SnPt2SSe5 (space group Cm) | optB88-vdW (remark: doubtful: it includes the strain energy of another functional's geometry) | formation energy per atom -0.36 eV per atom